| Formula | System | Method | Remark | Wave number (harmonic) [1/cm] |
|---|---|---|---|---|
| α-cristobalite SiO2(101) with 4.9 single silanols per nm² | band of the rock of CH2 bonded to C and N (mixed with the rock of CH2 bonded to two C; the highest in wavenumber of 4 such; one mode per cell) at the reacting site after the step O-H* + SiMe3(NC4H8) → O-SiMe2(NC4H8)* + CH4, 1.6 nm² cell | r2SCAN+rVV10 | such values missed their lab check in r2SCAN+rVV10; the product may have lower forms | 1107 |